First-principles data

| compound | symmetry | theory | result |
|---|---|---|---|
| Ra$_2$MnReO$_6$ | Fm$\bar{3}$m | r2SCAN | maximum local magnetic moment 4.18 μB; magnetization 0.33 T; unsigned degree of spin polarisation at E$_F$ 100 %; FM stabilisation energy against the most favourable competing order 75 meV per magnetic atom |
| LiFeP$_2$O$_7$ | C2 | r2SCAN+U | D$_{calc}$ 3.38 g/cm^3; decomposition energy ΔE$_d$ (compound minus competing phases) -29 meV per atom |
| Sr$_3$NbN$_3$ | Cmcm | r2SCAN | E$_f$ -1.06 eV atom⁻¹ |
| SrMgCo$_2$O$_6$ | C2/c | r2SCAN+U | E$_f$ -1.79 eV atom⁻¹ |